Calculated properties

r2SCAN+rVV10 run on TaRuO4 (space group I4_1md) finished: calculated band gap = 0.00 eV
PBEsol+U run on BaLa2PdO5 (space group P4/mbm), Fe substituting for Pd, 1 in 4 finished: calculated widest gap near the Fermi level = 1.690 eV, calculated gap between filled and empty levels = 1.690 eV
optPBE-vdW run on TaMo11Ir4 (space group P1), far pair finished: density of states within about 0.4 eV of the Fermi level = 1.042 states/eV per atom
PET-OMAD-S (machine-learned potential) run on Hf4RuZn3 (space group P4/mmm), (110) surface plane, 4.6 Å slab finished: surface energy = 1.82 J/m2
r2SCAN run on Pb3Sn3S2Se4 (space group P-3m1), (10-10) surface plane, 7.3 Å slab finished: mean distance to the nearest neighbour = 2.758 Å, distance between the film's outermost nuclei = 6.523 Å, shortest distance between two atoms = 2.702 Å
PBEsol+DMFT run on MnGaGe (space group I4/mmm), neutral Ga vacancy, 30-atom cell finished: largest lasting moment of a d shell in the paramagnet = 2.704 μB, largest instantaneous moment of a d shell = 3.082 μB
PBEsol+DMFT run on V2Pt2SSe7 (space group Pm) finished: largest lasting moment of a d shell in the paramagnet = 1.050 μB, largest instantaneous moment of a d shell = 1.998 μB
HSE06 run on Pd6Cu2Ge (space group C2/m), (100) surface plane, 8.0 Å slab finished: calculated band gap = 0.00 eV
r2SCAN+rVV10 run on TiRhCo4 (space group F-43m), Mg substituting for Ti, 1 in 4 (remark: doubtful) finished: density of states within about 0.4 eV of the Fermi level = 0.878 states/eV per atom, spin polarisation near the Fermi level = -58.81 %, net spin moment of the cell = 28.19 μB, largest spin moment on one atom = 1.905 μB
HISS run on Sr6SiSn2 (space group P-62m), (10-10) surface, 22.4 Å film (remark: doubtful: it includes the strain energy of another functional's geometry) finished: surface energy = 0.61 J/m2
r2SCAN run on IrNi (space group I4_1/amd), (100) surface plane, 7.3 Å slab finished: mean distance to the nearest neighbour = 2.515 Å, distance between the film's outermost nuclei = 5.399 Å, shortest distance between two atoms = 2.501 Å
TM run on Sr2Ir4AlGe3 (space group P-4m2) finished: density of states within about 0.4 eV of the Fermi level = 0.432 states/eV per atom